Relaxed structures from a DFT study of pyridine adsorbed on fluorinated rutile GeO2(110), with 5.6 terminal F and 5.6 bridging F per nm²

They can include metastable forms and reference structures, such as a clean host or a free molecule. Learned potentials proposed many of the starting structures, and made any amorphous part.

A slab (C5F24Ge48H5NO84), relaxed in r2SCAN+rVV10 with the first 78 atoms held:
167
Lattice="10.6193 0 0 3.3333 10.0826 0 0 0 34" pbc="T T F"
F 0.001 0 5
F 2.326 1.68 5
F 4.652 3.361 5
F 6.977 5.042 5
F 9.302 6.722 5
F 11.627 8.402 5
F 6.473 0.841 5.663
F 8.798 2.521 5.663
F 11.123 4.201 5.662
F 2.83 5.882 5.662
F 5.155 7.562 5.662
F 7.481 9.243 5.663
Ge 0 0.001 6.717
Ge 2.326 1.681 6.717
Ge 4.651 3.361 6.717
Ge 6.977 5.042 6.717
Ge 9.302 6.722 6.717
Ge 11.627 8.403 6.717
O 8.725 0.173 6.83
O 4.22 1.508 6.831
O 11.05 1.853 6.83
O 6.546 3.189 6.831
O 2.756 3.534 6.83
O 8.871 4.869 6.831
O 5.082 5.214 6.83
O 11.197 6.55 6.83
O 7.407 6.895 6.83
O 2.903 8.23 6.83
O 9.733 8.575 6.83
O 5.228 9.91 6.83
Ge 5.31 0.001 6.934
Ge 7.635 1.681 6.933
Ge 9.961 3.361 6.933
Ge 1.667 5.042 6.933
Ge 3.992 6.722 6.933
Ge 6.318 8.403 6.933
O 6.473 0.841 8.081
O 8.798 2.521 8.082
O 11.123 4.201 8.081
O 2.829 5.882 8.081
O 5.155 7.562 8.081
O 7.48 9.243 8.081
O 0.001 0 8.687
O 2.326 1.681 8.687
O 4.651 3.361 8.687
O 6.977 5.042 8.687
O 9.302 6.722 8.687
O 11.628 8.402 8.687
Ge 1.163 0.841 9.883
Ge 3.489 2.521 9.883
Ge 5.814 4.201 9.883
Ge 8.139 5.882 9.883
Ge 10.465 7.562 9.883
Ge 12.79 9.243 9.883
O 8.341 0.704 9.957
Ge 6.473 0.841 10.008
O 4.604 0.977 9.957
O 10.666 2.385 9.957
Ge 8.798 2.521 10.009
O 6.93 2.657 9.957
O 2.373 4.065 9.957
Ge 11.123 4.201 10.009
O 9.255 4.338 9.958
O 4.698 5.745 9.957
Ge 2.83 5.882 10.008
O 11.581 6.018 9.957
O 7.023 7.426 9.957
Ge 5.155 7.562 10.008
O 3.287 7.699 9.958
O 9.349 9.106 9.957
Ge 7.481 9.243 10.008
O 5.612 9.379 9.957
O 0 0.001 11.112
O 2.326 1.681 11.112
O 4.651 3.361 11.112
O 6.976 5.042 11.112
O 9.302 6.722 11.112
O 11.627 8.403 11.112
O 6.472 0.84 11.886
O 8.798 2.52 11.886
O 11.124 4.201 11.886
O 2.829 5.882 11.886
O 5.155 7.562 11.886
O 7.48 9.244 11.886
Ge 0 0 12.986
O 8.75 0.136 13.042
O 4.194 1.545 13.041
Ge 2.326 1.681 12.986
O 11.077 1.817 13.041
O 6.52 3.225 13.041
Ge 4.651 3.361 12.986
O 2.783 3.498 13.041
O 8.845 4.905 13.04
Ge 6.977 5.042 12.988
O 5.108 5.178 13.041
O 11.17 6.585 13.041
Ge 9.302 6.722 12.988
O 7.433 6.859 13.04
O 2.876 8.266 13.042
Ge 11.626 8.402 12.987
O 9.758 8.539 13.041
O 5.202 9.947 13.041
Ge 5.31 0 13.113
Ge 7.634 1.68 13.111
Ge 9.961 3.362 13.112
Ge 1.667 5.042 13.113
Ge 3.991 6.721 13.111
Ge 6.319 8.403 13.111
O 6.471 0.842 14.311
O 8.797 2.522 14.309
O 11.122 4.203 14.311
O 2.83 5.88 14.311
O 5.156 7.561 14.309
O 7.481 9.241 14.311
O -0.001 0 14.914
O 2.328 1.682 14.914
O 4.653 3.362 14.917
O 6.979 5.044 14.915
O 9.3 6.721 14.917
O 11.623 8.399 14.916
Ge 1.163 0.841 16.057
Ge 3.489 2.522 16.061
Ge 5.816 4.203 16.062
Ge 8.141 5.883 16.07
Ge 10.462 7.561 16.067
Ge 12.787 9.241 16.058
O 8.364 0.665 16.161
O 4.578 1.014 16.172
O 10.696 2.348 16.16
O 6.907 2.693 16.174
O 2.4 4.029 16.171
O 9.229 4.37 16.179
O 4.724 5.713 16.174
O 11.556 6.051 16.174
O 7.046 7.392 16.18
O 3.256 7.734 16.161
O 9.372 9.073 16.175
O 5.586 9.419 16.161
Ge 6.472 0.841 16.278
Ge 8.8 2.517 16.267
Ge 11.124 4.201 16.279
Ge 2.83 5.882 16.278
Ge 5.151 7.566 16.267
Ge 7.48 9.244 16.279
F 0 0 17.331
F 2.325 1.681 17.335
F 4.65 3.361 17.336
F 6.972 5.039 17.325
F 9.307 6.726 17.334
F 11.629 8.404 17.336
F 6.474 0.847 18
F 8.824 2.479 17.988
F 11.129 4.189 18
F 2.835 5.882 18
F 5.122 7.599 17.988
F 7.47 9.252 18.001
H 9.242 4.16 19.988
N 8.095 5.869 20.001
H 6.8 7.469 20.002
C 8.233 4.546 20.077
C 6.872 6.39 20.084
C 7.151 3.685 20.231
C 5.731 5.609 20.238
H 7.311 2.615 20.262
C 5.878 4.231 20.314
H 4.755 6.077 20.274
H 5.011 3.591 20.431

A slab (C5F24Ge48H5NO84), relaxed in r2SCAN+rVV10 with the first 78 atoms held:
167
Lattice="10.6193 0 0 3.3333 10.0826 0 0 0 34" pbc="T T F"
F 0.001 0 5
F 2.326 1.68 5
F 4.652 3.361 5
F 6.977 5.042 5
F 9.302 6.722 5
F 11.627 8.402 5
F 6.473 0.841 5.663
F 8.798 2.521 5.663
F 11.123 4.201 5.662
F 2.83 5.882 5.662
F 5.155 7.562 5.662
F 7.481 9.243 5.663
Ge 0 0.001 6.717
Ge 2.326 1.681 6.717
Ge 4.651 3.361 6.717
Ge 6.977 5.042 6.717
Ge 9.302 6.722 6.717
Ge 11.627 8.403 6.717
O 8.725 0.173 6.83
O 4.22 1.508 6.831
O 11.05 1.853 6.83
O 6.546 3.189 6.831
O 2.756 3.534 6.83
O 8.871 4.869 6.831
O 5.082 5.214 6.83
O 11.197 6.55 6.83
O 7.407 6.895 6.83
O 2.903 8.23 6.83
O 9.733 8.575 6.83
O 5.228 9.91 6.83
Ge 5.31 0.001 6.934
Ge 7.635 1.681 6.933
Ge 9.961 3.361 6.933
Ge 1.667 5.042 6.933
Ge 3.992 6.722 6.933
Ge 6.318 8.403 6.933
O 6.473 0.841 8.081
O 8.798 2.521 8.082
O 11.123 4.201 8.081
O 2.829 5.882 8.081
O 5.155 7.562 8.081
O 7.48 9.243 8.081
O 0.001 0 8.687
O 2.326 1.681 8.687
O 4.651 3.361 8.687
O 6.977 5.042 8.687
O 9.302 6.722 8.687
O 11.628 8.402 8.687
Ge 1.163 0.841 9.883
Ge 3.489 2.521 9.883
Ge 5.814 4.201 9.883
Ge 8.139 5.882 9.883
Ge 10.465 7.562 9.883
Ge 12.79 9.243 9.883
O 8.341 0.704 9.957
Ge 6.473 0.841 10.008
O 4.604 0.977 9.957
O 10.666 2.385 9.957
Ge 8.798 2.521 10.009
O 6.93 2.657 9.957
O 2.373 4.065 9.957
Ge 11.123 4.201 10.009
O 9.255 4.338 9.958
O 4.698 5.745 9.957
Ge 2.83 5.882 10.008
O 11.581 6.018 9.957
O 7.023 7.426 9.957
Ge 5.155 7.562 10.008
O 3.287 7.699 9.958
O 9.349 9.106 9.957
Ge 7.481 9.243 10.008
O 5.612 9.379 9.957
O 0 0.001 11.112
O 2.326 1.681 11.112
O 4.651 3.361 11.112
O 6.976 5.042 11.112
O 9.302 6.722 11.112
O 11.627 8.403 11.112
O 6.473 0.84 11.886
O 8.799 2.52 11.887
O 11.125 4.2 11.887
O 2.83 5.881 11.886
O 5.155 7.562 11.886
O 7.481 9.243 11.886
Ge 0.001 0 12.986
O 8.752 0.136 13.043
O 4.195 1.544 13.041
Ge 2.327 1.681 12.987
O 11.078 1.817 13.042
O 6.521 3.225 13.041
Ge 4.653 3.361 12.987
O 2.784 3.497 13.042
O 8.846 4.904 13.04
Ge 6.978 5.042 12.988
O 5.109 5.177 13.042
O 11.171 6.585 13.04
Ge 9.303 6.721 12.988
O 7.434 6.858 13.041
O 2.877 8.265 13.041
Ge 11.627 8.402 12.987
O 9.76 8.538 13.041
O 5.203 9.946 13.041
Ge 5.311 0 13.114
Ge 7.635 1.68 13.112
Ge 9.962 3.361 13.112
Ge 1.668 5.041 13.113
Ge 3.993 6.721 13.112
Ge 6.32 8.402 13.111
O 6.472 0.842 14.311
O 8.799 2.522 14.31
O 11.124 4.202 14.311
O 2.832 5.88 14.311
O 5.157 7.561 14.31
O 7.482 9.241 14.312
O 2.33 1.681 14.915
O 4.655 3.361 14.918
O 6.981 5.042 14.917
O 9.303 6.72 14.916
O 11.625 8.399 14.916
O 3.334 10.081 14.914
Ge 1.165 0.839 16.058
Ge 3.492 2.52 16.061
Ge 5.818 4.202 16.063
Ge 8.143 5.882 16.07
Ge 10.465 7.56 16.067
Ge 12.79 9.24 16.059
O 8.367 0.664 16.163
O 4.58 1.013 16.173
O 10.698 2.347 16.161
O 6.909 2.692 16.175
O 2.403 4.028 16.171
O 9.232 4.37 16.181
O 4.727 5.711 16.173
O 11.559 6.05 16.174
O 7.048 7.39 16.179
O 3.259 7.732 16.163
O 9.375 9.072 16.174
O 5.588 9.416 16.163
Ge 6.474 0.84 16.28
Ge 8.803 2.516 16.268
Ge 11.127 4.199 16.277
Ge 2.832 5.881 16.279
Ge 5.154 7.564 16.268
Ge 7.482 9.242 16.279
F 0.002 -0.001 17.332
F 2.327 1.679 17.335
F 4.654 3.36 17.338
F 6.974 5.038 17.329
F 9.311 6.726 17.331
F 11.632 8.403 17.336
F 6.477 0.847 18.001
F 8.827 2.484 17.989
F 11.135 4.188 18
F 2.838 5.88 18.001
F 5.127 7.591 17.989
F 7.472 9.25 18
H 9.409 4.337 19.912
N 8.183 5.991 19.954
H 6.815 7.529 19.992
C 8.39 4.679 20.057
C 6.943 6.456 20.095
C 7.363 3.774 20.306
C 5.851 5.628 20.337
H 7.579 2.715 20.362
C 6.071 4.261 20.447
H 4.858 6.051 20.418
H 5.247 3.583 20.635

A slab (C5F24Ge48H5NO84), relaxed in r2SCAN+rVV10 with the first 78 atoms held:
167
Lattice="10.6193 0 0 3.3333 10.0826 0 0 0 34" pbc="T T F"
F 0.001 0 5
F 2.326 1.68 5
F 4.652 3.361 5
F 6.977 5.042 5
F 9.302 6.722 5
F 11.627 8.402 5
F 6.473 0.841 5.663
F 8.798 2.521 5.663
F 11.123 4.201 5.662
F 2.83 5.882 5.662
F 5.155 7.562 5.662
F 7.481 9.243 5.663
Ge 0 0.001 6.717
Ge 2.326 1.681 6.717
Ge 4.651 3.361 6.717
Ge 6.977 5.042 6.717
Ge 9.302 6.722 6.717
Ge 11.627 8.403 6.717
O 8.725 0.173 6.83
O 4.22 1.508 6.831
O 11.05 1.853 6.83
O 6.546 3.189 6.831
O 2.756 3.534 6.83
O 8.871 4.869 6.831
O 5.082 5.214 6.83
O 11.197 6.55 6.83
O 7.407 6.895 6.83
O 2.903 8.23 6.83
O 9.733 8.575 6.83
O 5.228 9.91 6.83
Ge 5.31 0.001 6.934
Ge 7.635 1.681 6.933
Ge 9.961 3.361 6.933
Ge 1.667 5.042 6.933
Ge 3.992 6.722 6.933
Ge 6.318 8.403 6.933
O 6.473 0.841 8.081
O 8.798 2.521 8.082
O 11.123 4.201 8.081
O 2.829 5.882 8.081
O 5.155 7.562 8.081
O 7.48 9.243 8.081
O 0.001 0 8.687
O 2.326 1.681 8.687
O 4.651 3.361 8.687
O 6.977 5.042 8.687
O 9.302 6.722 8.687
O 11.628 8.402 8.687
Ge 1.163 0.841 9.883
Ge 3.489 2.521 9.883
Ge 5.814 4.201 9.883
Ge 8.139 5.882 9.883
Ge 10.465 7.562 9.883
Ge 12.79 9.243 9.883
O 8.341 0.704 9.957
Ge 6.473 0.841 10.008
O 4.604 0.977 9.957
O 10.666 2.385 9.957
Ge 8.798 2.521 10.009
O 6.93 2.657 9.957
O 2.373 4.065 9.957
Ge 11.123 4.201 10.009
O 9.255 4.338 9.958
O 4.698 5.745 9.957
Ge 2.83 5.882 10.008
O 11.581 6.018 9.957
O 7.023 7.426 9.957
Ge 5.155 7.562 10.008
O 3.287 7.699 9.958
O 9.349 9.106 9.957
Ge 7.481 9.243 10.008
O 5.612 9.379 9.957
O 0 0.001 11.112
O 2.326 1.681 11.112
O 4.651 3.361 11.112
O 6.976 5.042 11.112
O 9.302 6.722 11.112
O 11.627 8.403 11.112
O 6.472 0.841 11.871
O 8.807 2.513 11.876
O 11.131 4.192 11.885
O 2.829 5.882 11.882
O 5.147 7.571 11.885
O 7.471 9.251 11.876
Ge 0.001 0 13.007
Ge 2.324 1.682 13.007
O 6.515 3.227 13.032
Ge 4.648 3.361 12.992
O 8.845 4.906 13.022
Ge 6.975 5.042 12.977
O 5.105 5.176 13.031
O 11.173 6.588 13.031
Ge 9.303 6.722 12.977
O 7.433 6.857 13.022
Ge 11.63 8.403 12.992
O 9.763 8.537 13.032
O 8.764 0.136 13.063
O 4.181 1.545 13.062
Ge 7.634 1.685 13.103
O 11.082 1.81 13.087
Ge 9.957 3.369 13.109
O 2.777 3.49 13.062
Ge 1.67 5.049 13.116
Ge 3.989 6.714 13.116
O 2.881 8.274 13.063
Ge 6.32 8.395 13.109
O 5.196 9.954 13.087
Ge 8.643 10.079 13.103
O 6.472 0.841 14.268
O 8.793 2.536 14.281
O 11.125 4.215 14.299
O 2.829 5.882 14.306
O 5.153 7.548 14.3
O 7.484 9.228 14.281
O 4.656 3.391 14.926
O 6.974 5.065 14.893
O 9.302 6.699 14.892
O 11.621 8.373 14.927
O 2.329 1.706 15.051
O 3.329 10.058 15.053
Ge 5.855 4.22 16.047
Ge 10.422 7.543 16.046
O 8.312 0.683 16.076
Ge 1.163 0.841 16.142
O 4.632 0.998 16.076
O 10.664 2.382 16.112
Ge 3.568 2.535 16.111
O 6.922 2.705 16.114
O 9.217 4.381 16.145
Ge 8.138 5.882 16.053
O 7.059 7.382 16.147
O 9.354 9.059 16.114
Ge 12.709 9.229 16.112
O 5.613 9.382 16.113
Ge 6.472 0.841 16.242
O 2.416 4.079 16.206
Ge 11.108 4.198 16.246
O 4.725 5.724 16.193
O 11.551 6.039 16.192
Ge 5.169 7.566 16.247
O 3.241 7.684 16.207
Ge 8.79 2.519 16.254
Ge 2.829 5.881 16.318
Ge 7.487 9.245 16.254
F 7.01 5.064 17.328
F 9.266 6.699 17.328
F 4.869 3.485 17.364
F 11.404 8.277 17.366
F 3.007 2.063 17.663
F 13.261 9.696 17.668
F 1.158 0.838 17.839
F 6.472 0.84 17.965
F 8.783 2.509 17.975
F 11.076 4.205 17.982
F 5.197 7.559 17.983
F 7.495 9.255 17.975
N 2.825 5.88 18.359
H 2.798 3.808 18.491
H 2.852 7.951 18.492
C 2.822 4.722 19.048
C 2.817 7.037 19.049
C 2.822 4.69 20.427
C 2.792 7.069 20.427
H 2.825 3.726 20.917
H 2.78 8.032 20.917
C 2.799 5.879 21.136
H 2.788 5.879 22.219

A slab (C5F24Ge48H5NO84), relaxed in r2SCAN+rVV10 with the first 78 atoms held:
167
Lattice="10.6193 0 0 3.3333 10.0826 0 0 0 34" pbc="T T F"
F 0.001 0 5
F 2.326 1.68 5
F 4.652 3.361 5
F 6.977 5.042 5
F 9.302 6.722 5
F 11.627 8.402 5
F 6.473 0.841 5.663
F 8.798 2.521 5.663
F 11.123 4.201 5.662
F 2.83 5.882 5.662
F 5.155 7.562 5.662
F 7.481 9.243 5.663
Ge 0 0.001 6.717
Ge 2.326 1.681 6.717
Ge 4.651 3.361 6.717
Ge 6.977 5.042 6.717
Ge 9.302 6.722 6.717
Ge 11.627 8.403 6.717
O 8.725 0.173 6.83
O 4.22 1.508 6.831
O 11.05 1.853 6.83
O 6.546 3.189 6.831
O 2.756 3.534 6.83
O 8.871 4.869 6.831
O 5.082 5.214 6.83
O 11.197 6.55 6.83
O 7.407 6.895 6.83
O 2.903 8.23 6.83
O 9.733 8.575 6.83
O 5.228 9.91 6.83
Ge 5.31 0.001 6.934
Ge 7.635 1.681 6.933
Ge 9.961 3.361 6.933
Ge 1.667 5.042 6.933
Ge 3.992 6.722 6.933
Ge 6.318 8.403 6.933
O 6.473 0.841 8.081
O 8.798 2.521 8.082
O 11.123 4.201 8.081
O 2.829 5.882 8.081
O 5.155 7.562 8.081
O 7.48 9.243 8.081
O 0.001 0 8.687
O 2.326 1.681 8.687
O 4.651 3.361 8.687
O 6.977 5.042 8.687
O 9.302 6.722 8.687
O 11.628 8.402 8.687
Ge 1.163 0.841 9.883
Ge 3.489 2.521 9.883
Ge 5.814 4.201 9.883
Ge 8.139 5.882 9.883
Ge 10.465 7.562 9.883
Ge 12.79 9.243 9.883
O 8.341 0.704 9.957
Ge 6.473 0.841 10.008
O 4.604 0.977 9.957
O 10.666 2.385 9.957
Ge 8.798 2.521 10.009
O 6.93 2.657 9.957
O 2.373 4.065 9.957
Ge 11.123 4.201 10.009
O 9.255 4.338 9.958
O 4.698 5.745 9.957
Ge 2.83 5.882 10.008
O 11.581 6.018 9.957
O 7.023 7.426 9.957
Ge 5.155 7.562 10.008
O 3.287 7.699 9.958
O 9.349 9.106 9.957
Ge 7.481 9.243 10.008
O 5.612 9.379 9.957
O 0 0.001 11.112
O 2.326 1.681 11.112
O 4.651 3.361 11.112
O 6.976 5.042 11.112
O 9.302 6.722 11.112
O 11.627 8.403 11.112
O 6.472 0.841 11.886
O 8.798 2.521 11.887
O 11.124 4.201 11.886
O 2.83 5.881 11.886
O 5.156 7.561 11.886
O 7.481 9.243 11.886
Ge 0 0 12.988
O 8.751 0.137 13.041
O 4.194 1.544 13.041
Ge 2.325 1.68 12.987
O 11.076 1.817 13.042
O 6.519 3.225 13.041
Ge 4.651 3.361 12.987
O 2.782 3.497 13.042
O 8.846 4.905 13.042
Ge 6.977 5.042 12.986
O 5.108 5.178 13.042
O 11.171 6.586 13.041
Ge 9.303 6.723 12.987
O 7.434 6.859 13.042
O 2.877 8.266 13.04
Ge 11.628 8.402 12.988
O 9.759 8.539 13.041
O 5.202 9.946 13.041
Ge 5.31 0 13.113
Ge 7.635 1.68 13.112
Ge 9.962 3.362 13.112
Ge 1.667 5.042 13.113
Ge 3.991 6.721 13.111
Ge 6.319 8.403 13.111
O 6.473 0.839 14.311
O 8.798 2.52 14.309
O 11.125 4.2 14.311
O 2.829 5.883 14.311
O 5.154 7.563 14.309
O 7.48 9.244 14.311
O 2.324 1.679 14.917
O 4.649 3.359 14.914
O 6.978 5.042 14.913
O 9.307 6.725 14.916
O 11.629 8.403 14.917
O 13.951 10.08 14.916
Ge 1.161 0.839 16.062
Ge 3.488 2.52 16.061
Ge 5.814 4.201 16.057
Ge 8.142 5.883 16.058
Ge 10.467 7.563 16.067
Ge 12.789 9.241 16.07
O 8.367 0.671 16.179
O 4.577 1.012 16.172
O 10.69 2.349 16.174
O 6.9 2.693 16.161
O 2.398 4.027 16.171
O 9.232 4.377 16.161
O 4.724 5.705 16.16
O 11.557 6.051 16.174
O 7.054 7.39 16.161
O 3.264 7.732 16.18
O 9.373 9.073 16.174
O 5.586 9.411 16.174
Ge 6.472 0.841 16.279
Ge 8.796 2.525 16.267
Ge 11.124 4.2 16.278
Ge 2.83 5.88 16.279
Ge 5.159 7.558 16.267
Ge 7.481 9.242 16.278
F 0.005 0.003 17.326
F 2.326 1.681 17.337
F 4.652 3.361 17.334
F 6.977 5.041 17.331
F 9.3 6.72 17.335
F 11.622 8.398 17.333
F 6.468 0.853 18
F 8.773 2.561 17.988
F 11.122 4.195 18
F 2.841 5.871 18
F 5.187 7.523 17.987
F 7.475 9.242 18
H 8.339 0.881 19.985
H 3.458 7.627 19.979
N 12.8 9.241 19.988
C 9.344 0.482 20.078
C 3.397 8.706 20.075
C 4.546 9.471 20.249
C 1.08 0.767 20.34
C 10.433 1.329 20.253
H 10.285 2.4 20.295
H 5.515 8.992 20.287
H 1.953 1.396 20.473
